Simulation summary

## tetragonal Ru6TaW (P4/mmm), neutral tungsten-on-ruthenium antisite (W(Ru)) (next to 8 Ru, 2 Ta and 2 W), 32-atom supercell
DFT (PBEsol) results
DOS near EF (about ±0.4 eV): 0.997 states/eV per atom

## hexagonal AlC2GeNb4 (P-6m2), neutral niobium-on-germanium antisite (Nb(Ge)), 32 atoms per supercell, pure elements as reference
PET-MAD-S 1.6 (machine-learned potential) results
E_form: 1.79 eV

## orthorhombic BiSc5Se4 (Immm), (100) surface plane, 7.8 Å slab
r2SCAN+SOC results
work function: 3.40 eV

## orthorhombic B3IrNb (Cmcm), (001) surface plane, 6.3 Å slab
DFT (PBEsol) results
specific surface energy: 2.89 J/m2